Computed values

We ran PBEsol on tetragonal Bi₂CaCoNi in I-4m2 and found that its calculated density is 8.743 g/cm^3, its mean NN distance is 2.731 Å, its lattice parameter along the a axis is 4.402 Å, its unit cell dimension c is 11.29 Å and its mean distance between the bismuth site and the 4 closest atoms is 2.545 Å.

When tetragonal indium antimonate in P-4m2 is calculated with PBEsol, the calculated density is 7.299 g/cm^3, the mean NN distance is 2.062 Å, the lattice parameter along the a axis is 3.550 Å, the unit cell dimension c is 5.424 Å and the mean distance between the antimony site and the 4 closest atoms is 2.014 Å. Experimentally, InSbO4 (monoclinic) has a density of 6.89 g/cm³.

When cubic tungstia (under biaxial strain of +0.8% in the (110) plane) is calculated with LDA, the calculated density is 7.152 g/cm^3, the mean NN distance is 1.887 Å and the ε⊥ (normal to the (110) plane) is -0.624 %. In experiments on unstrained WO3 (P21/c), the density is 7.16 g/cm³ (crystalline, approximate).

We ran PBE on orthorhombic HfNbSi₂ in Pmc2₁ and found that its calculated density is 8.332 g/cm^3, its mean NN distance is 2.544 Å, its lattice parameter along the a axis is 3.765 Å, its unit-cell edge length b is 5.151 Å, its unit cell dimension c is 6.731 Å and its mean distance between the hafnium site and the 7 closest atoms is 2.714 Å.